Computed values

With r2SCAN+rVV10, we obtain for a Cl atom (in Cl2MoO2; bonded to Mo; one of 2 alike) of reacted MoO2Cl2 (turned into Cl2FMoO2 (with F from the slab, on F and Sn)) on fluorinated (110)-oriented rutile SnO<sub>2</sub> with surface F densities of 4.7 nm⁻² (terminal) and 4.7 nm⁻² (bridging) (coverage 0.78 × 10¹⁴ cm⁻²) (remark: other products may be lower) a chlorine–molybdenum bond length of 2.29 Å and a z coordinate relative to the highest non-hydrogen atom of the slab without adsorbate of 2.9 Å.